Calculated properties

* hexagonal ScCu3Ga2 [P6_3/mmc, no. 194], neutral H interstitial defect, 36 atoms/cell: LDA electronic DOS in a window of about ±0.4 eV centered on the Fermi energy 0.354 states/eV per atom
* orthorhombic Ru2Ni [Cmcm, no. 63]: PBEsol electronic DOS in a window of about ±0.4 eV centered on the Fermi energy 1.083 states/eV per atom
* hexagonal LaPdGa [P-6m2, no. 187], Hg incorporated on the Ga sublattice, 1 out of 12: PBEsol electronic DOS in a window of about ±0.4 eV centered on the Fermi energy 0.739 states/eV per atom
* tetragonal Hf5Fe2Au [I4/mcm, no. 140], Nb incorporated on the Hf sublattice (14-fold site), 1 out of 20: GAM electronic DOS in a window of about ±0.4 eV centered on the Fermi energy 0.992 states/eV per atom
* ε-titanium monoxide, Pt incorporated on the Ti sublattice (6-fold site), 1 out of 18: r2SCAN+rVV10 electronic DOS in a window of about ±0.4 eV centered on the Fermi energy 0.235 states/eV per atom
* cubic VCrFe2 [F-43m, no. 216], Nb incorporated on the Cr sublattice, 1 out of 8: PBEsol electronic DOS in a window of about ±0.4 eV centered on the Fermi energy 1.049 states/eV per atom, spin polarisation in the vicinity of the Fermi level 21.74 %, total magnetic moment per cell 23.61 Bohr magnetons, largest on-site spin moment 1.827 Bohr magnetons
* hexagonal SrPd6Sb4 [P-6m2, no. 187]: HISS electronic DOS in a window of about ±0.4 eV centered on the Fermi energy 0.329 states/eV per atom
* Rh5Pt7 [C2/m], Pd substituting for Pt (next to 6 Pt and 6 Rh), 1 in 21: r2SCAN+SOC electronic DOS in a window of about ±0.4 eV centered on the Fermi energy 1.482 states/eV per atom
* cubic Ti4Ir7Ge6 [Im-3m, no. 229]: PBEsol (remark: doubtful: the average over energy may be far from the value at the Fermi level itself, and can even change the other way) electronic DOS in a window of about ±0.4 eV centered on the Fermi energy 0.756 states/eV per atom
* hexagonal Ti3Ni3Ge2Si [P-62m, no. 189], neutral Si on the Ge site, 27 atoms/cell: r2SCAN-L electronic DOS in a window of about ±0.4 eV centered on the Fermi energy 0.705 states/eV per atom
* tetragonal Ca4Ru4B3C [I4mm, no. 107]: HISS electronic DOS in a window of about ±0.4 eV centered on the Fermi energy 0.286 states/eV per atom, mixing energy relative to CaRuB and CaRuC in the P4/nmm structure -22.47 meV per atom
* L1₂-ordered Pt3Ag: r²SCAN electronic DOS in a window of about ±0.4 eV centered on the Fermi energy 0.827 states/eV per atom
* tetragonal ZrTa2Ir9 [P4/mmm, no. 123], neutral H interstitial defect, 24 atoms/cell: BLYP electronic DOS in a window of about ±0.4 eV centered on the Fermi energy 0.423 states/eV per atom
* ThCr2Si2-type BaRh2As2, Ru incorporated on the Rh sublattice, 25% Ru substitution: rev-vdW-DF2 electronic DOS in a window of about ±0.4 eV centered on the Fermi energy 0.575 states/eV per atom
* monoclinic Ca2LaCu4Ga2 [C2/m, no. 12], neutral missing Ca atom, 27 atoms/cell: PBEsol electronic DOS in a window of about ±0.4 eV centered on the Fermi energy 0.589 states/eV per atom
* orthorhombic Sr4Al2InPbBi8 [Pmm2, no. 25]: LDA electronic DOS in a window of about ±0.4 eV centered on the Fermi energy 0.470 states/eV per atom
* ScBiRu2O6 [R3], Mg substituting for Sc, 1 in 4: BLYP (remark: doubtful: the average over energy may be far from the value at the Fermi level itself, and can even change the other way) electronic DOS in a window of about ±0.4 eV centered on the Fermi energy 0.701 states/eV per atom
* epsilon-ditungsten carbide, Br incorporated on the C sublattice (site 1 of 2), 1 out of 9: PBEsol electronic DOS in a window of about ±0.4 eV centered on the Fermi energy 0.547 states/eV per atom
* tetragonal Ti2IrCo2PtAl2 [P-4m2, no. 115]: MS-B86bl electronic DOS in a window of about ±0.4 eV centered on the Fermi energy 0.307 states/eV per atom, spin polarisation in the vicinity of the Fermi level 88.65 %, largest on-site spin moment 1.438 Bohr magnetons
* tetragonal Nb2PtPd9 [P4/mmm, no. 123], Au incorporated on the Pd sublattice (site 3 of 4), 1 out of 18: HSE12s electronic DOS in a window of about ±0.4 eV centered on the Fermi energy 0.437 states/eV per atom
* rhombohedral cobalt monogermanide [R-3m, no. 166]: LDA electronic DOS in a window of about ±0.4 eV centered on the Fermi energy 0.786 states/eV per atom, spin polarisation in the vicinity of the Fermi level -31.28 %, largest on-site spin moment 0.623 Bohr magnetons
* tetragonal Hf2CoNi3Si4 [P-4m2, no. 115]: r²SCAN electronic DOS in a window of about ±0.4 eV centered on the Fermi energy 0.464 states/eV per atom, spin polarisation in the vicinity of the Fermi level 4.53 %, largest on-site spin moment 0.897 Bohr magnetons
* A15 chromium, substitutional Pd (12-fold site), 1 out of 32: PBEsol electronic DOS in a window of about ±0.4 eV centered on the Fermi energy 0.892 states/eV per atom
* trigonal Ba3ScFe2O9 [P-3m1, no. 164]: PBEsol+U electronic DOS in a window of about ±0.4 eV centered on the Fermi energy 0.552 states/eV per atom, spin polarisation in the vicinity of the Fermi level 22.59 %, largest on-site spin moment 3.758 Bohr magnetons
* tetragonal Sc3Co2Ga [P4/mmm, no. 123], neutral missing Sc atom (13-fold site), 24 atoms/cell: PBEsol+SOC (remark: doubtful) electronic DOS in a window of about ±0.4 eV centered on the Fermi energy 0.584 states/eV per atom, total magnetic moment per cell 0.145 Bohr magnetons, largest on-site spin moment 0.449 Bohr magnetons, maximum absolute m_orb over all atomic sites 0.026 Bohr magnetons
* rutile vanadium dioxide, Se incorporated on the O sublattice, 25% Se substitution: WC electronic DOS in a window of about ±0.4 eV centered on the Fermi energy 0.539 states/eV per atom, spin polarisation in the vicinity of the Fermi level 75.24 %, total magnetic moment per cell 2.001 Bohr magnetons, largest on-site spin moment 1.123 Bohr magnetons
* rhombohedral TaW7 [R-3m, no. 166], neutral B interstitial defect, 32 atoms/cell: HSE06 electronic DOS in a window of about ±0.4 eV centered on the Fermi energy 0.301 states/eV per atom
* orthorhombic SnSi3CGe3 [Amm2, no. 38]: AM05 electronic DOS in a window of about ±0.4 eV centered on the Fermi energy 0.264 states/eV per atom
* La2Ag3Zn4In [P-4m2], neutral Ag vacancy (4-fold site), 30-atom cell: BLYP electronic DOS in a window of about ±0.4 eV centered on the Fermi energy 0.722 states/eV per atom
* orthorhombic Pd3MnPtNi7 [Pmm2, no. 25]: r²SCAN electronic DOS in a window of about ±0.4 eV centered on the Fermi energy 0.960 states/eV per atom, spin polarisation in the vicinity of the Fermi level -67.00 %, largest on-site spin moment 3.937 Bohr magnetons
* gadolinium tritelluride, 2D sheet: r²SCAN electronic DOS in a window of about ±0.4 eV centered on the Fermi energy 0.233 states/eV per atom, largest on-site spin moment 7.080 Bohr magnetons
* trigonal Hf2VN3 [P-3m1, no. 164], neutral missing vanadium atom, 24 atoms/cell: MGGAC (remark: doubtful: the run may have ended in a false, metastable or unconverged electronic or spin state) electronic DOS in a window of about ±0.4 eV centered on the Fermi energy 0.365 states/eV per atom, spin polarisation in the vicinity of the Fermi level 11.96 %, total magnetic moment per cell 0.466 Bohr magnetons, largest on-site spin moment 0.101 Bohr magnetons